DFT results

Formula, Space group, System, Functional, Remark, Result
(11-20) rhombohedral Hf2AlN surface, No. 166, 9.5-Å-thick slab, r2SCAN meta-GGA, -, electronic density of states near the Fermi level (within about 0.2 eV) 0.387 states/eV per atom
triclinic ReSTe, No. 2, -, r²SCAN+D3(BJ), -, orientationally averaged effective hole mass (harmonic average) 0.686 mₑ
rhombohedral Ba2LaIrO6, No. 148, "nitrogen substitutional on oxygen, 1 in every 18 substituted", SevenNet-l3i5 (machine-learned potential), -, substitution energy E_sub 3.75 eV
(110) tetragonal ordered Hf0.5Zr2.5In2 surface, No. 123, 8.8-Å-thick slab, WC, -, work function φ 3.56 eV
thortveitite-type Sc2Ge2O7, C2/m, -, SevenNet-l3i5 (machine-learned potential), -, mean atomic volume 12.9 Å3/atom
LiSr3NbO6, R-3c, "Pt substituting for Li, 1 in 4", DFT (PBEsol), -, substitution energy E_sub 4.51 eV
trigonal BaLa2Co, No. 164, -, HSE06 hybrid DFT, -, electronic density of states near the Fermi level (within about 0.4 eV) 0.862 states/eV per atom; Voigt–Reuss–Hill shear modulus 8.88 GPa; E_Hill 23.42 GPa; elastic stiffness coefficient c11 45.44 GPa; elastic stiffness coefficient c12 18.74 GPa; elastic stiffness coefficient c13 9.78 GPa
orthorhombic Ba3SnO, No. 74, "neutral missing oxygen atom, cell size N_atoms = 30", BLYP+D3, -, total spin magnetic moment of the cell 0.000 Bohr magnetons; largest on-site spin moment 0.000 Bohr magnetons
(110) tetragonal YTi2Co3 surface, No. 123, 8.4-Å-thick slab, r2SCAN meta-GGA, -, electronic density of states near the Fermi level (within about 0.2 eV) 0.931 states/eV per atom
hexagonal Zr2Ru12Si7, No. 174, "neutral missing silicon atom (3-fold site), cell size N_atoms = 42", HSE06 hybrid DFT, -, electronic density of states near the Fermi level (within about 0.4 eV) 0.540 states/eV per atom
monoclinic BeGaSiN3, No. 9, -, SevenNet-l3i5 (machine-learned potential), -, enthalpy of formation -0.96 eV atom⁻¹
(100) tetragonal LaNbPO surface, No. 129, 10.0-Å-thick slab, HSE06 hybrid DFT, -, work function φ 3.41 eV
(100) tetragonal SrCa2Ga2 surface, No. 139, 7.3-Å-thick slab, HSE06 hybrid DFT, -, electronic density of states near the Fermi level (within about 0.2 eV) 0.620 states/eV per atom
HfZrTi3N5, I4mm, -, DFT (PBEsol), -, elastic stiffness coefficient c33 578.2 GPa; elastic stiffness coefficient c44 143.0 GPa; Voigt-Reuss-Hill Poisson ratio ν_VRH 0.234
Hf3GaN2, P63/mmc, "C substituting for N, 1 in 16", HSE06 hybrid DFT, -, electronic density of states near the Fermi level (within about 0.4 eV) 0.312 states/eV per atom
hexagonal Rh2Al5, No. 194, "silver substitutional on rhodium (9-fold site), 1 in every 8 substituted", AM05, doubtful: it includes the strain energy of another functional's geometry, substitution energy E_sub 3.24 eV